| formula | symmetry | system | experimental value | functional | remark | result |
|---|---|---|---|---|---|---|
| TaNb2VC4 | Pmm2, #25 | - | - | HSE06 | - | DOS within ~0.2 eV of E_F 0.322 states/eV per atom |
| Au4Ta | I4/m, #87 | - | - | AM05 | - | E_form -0.02 eV/atom |
| TiV3Ru4 | P4/mmm | - | - | r2SCAN | doubtful: the cells may be in different spin or electronic states, so their differences needn't come from the stated change | E_form -0.41 eV/atom |
| delafossite YCuO2 | R-3m | +1% biaxial strain in the (11-20) plane | unstrained YCuO2 (phase not stated): optical gap 3.5 eV | HSE06 | - | calculated E_g 3.91 eV |